Computed values

formula & symmetry & case & method & remark & result \\
\hline
amorphous In-Ga-Zn oxide (In:Ga:Zn = 1:2:1) & - & O atom (bonded to 2 In and 1 Ga; 3.62 Å from the defect) at an O vacancy holding one H (charge +1; as H on metal; the missing O was bonded to 2 In and 1 Ga; nearest metals In at 2.0 Å, In at 2.1 Å, Ga at 3.0 Å, In at 3.3 Å and Zn at 3.3 Å) & r2SCAN & such values missed their lab check; a learned potential made the glass & ¹⁷O quadrupolar coupling constant C_Q 4.87 MHz; EFG asymmetry parameter η 0.25 \\
the coincidence interface of tetragonal MoSi2(110) with TiN(001) & - & matched at 6:12 surface cells, rotated by 1.7°, TiN strained by 2.7% and -3.8% & PBEsol & not checked against measurements; an idealized interface; the partner is strained, as a thick film wouldn't be & work of separation on the MoSi2 side of the interface, with the MoSi2 interfacial layer left behind 3.61 J/m2 \\
otherwise H-covered Si(110) & - & reaction I* + H* → HI(g) (recombinative desorption) at two bonded surface atoms (Si-I and Si-H), 1.25 nm² cell & rev-vdW-DF2//r2SCAN+rVV10 & r2SCAN+rVV10 missed its lab check on barriers & forward activation energy 2.73 eV \\
C2H2(a) → 2 CH(a) over the Al/Sc-terminated Al3Sc(111) facet & - & - & RPBE//rev-vdW-DF2 & not checked against measurements & ΔE of reaction with adsorbates at infinite separation 0.64 eV \\
monoclinic hafnia & - & Os_Hf center, spin state with total moment 2 μB for defect charge 0 and 1 μB for defect charge -1 & DD-r2SCAN & the carrier changes its orbital on the way; such barriers missed their lab check, and real ones can be far lower & classical e⁻ capture barrier (CCD curve crossing, q_initial = 0) 0.89 eV; Marcus barrier for electron capture in charge state 0 0.82 eV \\
the reaction CHOH* → COH* + H* on Co(0001) & - & - & RPBE//rev-vdW-DF2 & no saddle was found on the path & proposed-path barrier height above the adsorbed initial state 0.16 eV \\
K on W's site in amorphous WN & - & mean over sites & PBEsol on r2SCAN geometries & not checked against measurements; a learned potential made the glass; only 1 site gave a value; sites were chosen for an easy hop of the host's atom & barrier to jump into a neighbouring W vacancy 0.28 eV; Q − Q_self for the vacancy hop, with W as the self-diffusing atom (barrier difference less binding) -1.40 eV \\
amorphous Si3N4 surface with 4.3 F atoms and 4.3 NH groups per nm² & - & reaction RuO4 → RuO4* (with its Ru=O added across a bond of the surface's Si, which opens), A = 1.16 nm², P = 10 Pa & transition-state theory on HSE06-D3(BJ)//r2SCAN+rVV10 & r2SCAN+rVV10 missed its lab check on sticking probabilities; its edge-sharing tetrahedra may be unusually reactive; one patch of a glass that a learned potential made; the product can fall back, so it assumes a further step that takes 1 s; the slab has a lower form; with estimated vibrations & log10 of the net rate per site in s⁻¹ at 150 °C, ignoring competing reactions -12.2; log10 of the net rate per site in s⁻¹ at 250 °C, ignoring competing reactions -12.4; log10 of the net rate per site in s⁻¹ at 350 °C, ignoring competing reactions -12.5; log10 of the net rate per site in s⁻¹ at 450 °C, ignoring competing reactions -12.6 \\
CoSi (cobalt monosilicide) & P213, no. 198 & (110) surface plane, outer planes as cut: CoSi/Co/Co/CoSi at depths of 0.0/0.7/0.9/1.6 Å & RPBE//rev-vdW-DF2 & not checked against measurements & γ_surf (at mid-range chemical potentials) 2.30 J/m2 \\
substitutional Ti at a site 1.8 Å below the Rh(100) surface & - & - & rev-vdW-DF2 & - & vertical offset of Ti above the highest atoms of the clean substrate -1.76 Å; off-center displacement of Ti 0.07 Å; shortest Ti–Rh distance 2.58 Å; Bader charge of the titanium atom 1.40 e; largest shift in a host atom's position 0.02 Å \\
slab model of the monoclinic ZrO2 (100) surface (P21/c, free-standing, 4 cation layers) & - & clean surface & one-shot HSE06 on r2SCAN+rVV10 orbitals and geometries & not checked against measurements & γ_surf (mean of both faces) 1.62 J/m2; energy with respect to the bulk monoclinic (P21/c) phase 699.9 meV per cation \\
a-InGaZnO4 obtained at a quenching rate of 3 K ps⁻¹ & - & Zn atom (bonded to 4 O; 3.24 Å from the defect) at an O vacancy (charge +2; the missing O was bonded to 2 In, 1 Ga and 1 Zn; nearest metals In at 2.3 Å, Zn at 2.4 Å, In at 2.4 Å, Ga at 2.7 Å and Zn at 3.2 Å) & r2SCAN & not checked against measurements; a learned potential made the glass; without the cell's charged background, about 0.2 eV higher per unit of positive charge; with the core hole its sign may differ & initial-state Zn 1s binding energy relative to the average for zinc in the defect-free film -0.03 eV; initial-state Zn 1s core-level binding energy shift relative to the same atom in the defect-free structure 0.15 eV \\
Pca2₁ HfO2 with 9.38% Ca on cation sites, compensated by vacancies on 4.69% of O sites & - & zero stress, single Hf29Ca3O61 SQS, single domain, axis 1 ∥ long axis, axis 3 ∥ P (fluorite reference) & HSE06 & not checked against measurements; the polar phase is strongly distorted; a more distorted form of the stress-free polar phase is lower & C11 293 GPa; C22 382 GPa; C33 391 GPa; C23 125 GPa; C13 95 GPa; C12 117 GPa \\
B2 OsAl & - & single-crystalline, specularity parameter p = 0, average over crystal orientations & RPBE + a Boltzmann size-effect model & not checked against measurements; its bulk resistivity comes from a calculation that missed its lab check & resistivity at 295 K for a film thickness of 5 nm 12.7 μΩ-cm; resistivity at 295 K for a film thickness of 10 nm 9.84 μΩ-cm; resistivity at 295 K for a film thickness of 20 nm 8.33 μΩ-cm; resistivity at 295 K for a film thickness of 50 nm 7.48 μΩ-cm \\
the gas-phase dissociation SiCl2(OSiMe3) → SiCl(OSiMe3) + Cl & - & - & ωB97M-V//ωB97X-D3(BJ) & not checked against measurements & bond dissociation energy at 0 K 2.65 eV \\
bare TiN (100) substrate & - & surface Ti atom (bonded to 5 N, and to Cl of the adsorbate; 0.1 Å below the adsorbate-free surface's top heavy atom) beside intact adsorbed AlMe2Cl, adsorbed at a surface density of 0.86 × 10¹⁴ per cm² & PBEsol ΔSCF on r2SCAN+rVV10 geometries & its lab check passed, but had no case like this & Ti 2p3/2 binding energy shift relative to the substrate peak 0.07 eV \\